Calculated properties

When KLaHf2O6 (No. 225) (at 3 GPa) is calculated with r2SCAN meta-GGA, the unit-cell edge length a is 8.175 angstrom, the ρ_calc is 7.672 g/cc, the ⟨dNN⟩ is 2.213 angstrom, the shortest O nearest-neighbour distance is 2.044 angstrom, the maximum distance from O to its first-shell neighbors is 2.044 angstrom and the ΔV/V0 is -1.597 %.